{"formula": "triclinic Sb₉Se₄S₂", "sg": "P1̄, #2", "xc": "PBEsol", "ΔH_f [eV/atom]": -0.12}
{"formula": "Al5N2P2Sb", "sg": "I-4m2", "xc": "mBEEF", "remark": "doubtful: it includes the strain energy of another functional's geometry", "ΔH_f [eV/atom]": -0.62}
{"formula": "ZrTi2Si3", "sg": "I4/mmm", "xc": "PBEsol", "ΔH_f [eV/atom]": -0.45}
{"formula": "tetragonal Rh₄IrPtAl₆", "sg": "P4/mmm, #123", "xc": "PBEsol", "ΔH_f [eV/atom]": -1.04}
{"formula": "CdGa2", "sg": "I4/mmm", "xc": "HSE06", "remark": "doubtful: it relaxed to a cell whose proportions differ from the given one's by over 8%", "ΔH_f [eV/atom]": 0.07}
{"formula": "monoclinic ordered AlAs₀.₂₅Sb₀.₇₅", "sg": "Pc, #7", "xc": "AM05", "remark": "doubtful: it includes the strain energy of another functional's geometry", "ΔH_f [eV/atom]": -0.16}
{"formula": "monoclinic La₄CoAg₂", "sg": "C2/m, #12", "xc": "r2SCAN", "remark": "doubtful: it includes the strain energy of another functional's geometry", "ΔH_f [eV/atom]": -0.11}
{"formula": "tetragonal Mo₄NbN₄", "sg": "I4/m, #87", "xc": "r2SCAN", "ΔH_f [eV/atom]": -0.50}
{"formula": "trigonal RuCoNi", "sg": "P3m1, #156", "xc": "PBEsol", "ΔH_f [eV/atom]": 0.12}
{"formula": "tetragonal Co₃AgAu₃", "sg": "I4mm, #107", "xc": "r2SCAN", "remark": "doubtful: it includes the strain energy of another functional's geometry", "ΔH_f [eV/atom]": 0.07}
{"formula": "monoclinic NaLiScSbS₄", "sg": "P2/m, #10", "xc": "r2SCAN", "ΔH_f [eV/atom]": -1.39}
{"formula": "hexagonal Eu₂ReTc₃", "sg": "P6₃/mmc, #194", "xc": "PBE+U", "ΔH_f [eV/atom]": 0.39}